Simulation summary

GaKGeSeS3 [P1]; PBEsol (remark: without LO-TO splitting); top zone-centre optical mode 378 cm-1
LiTlZrF6 [P312], -1.5% biaxial strain in the (0001) plane; MACE-MPA-0 (machine-learned potential); atomic volume 18 A^3/atom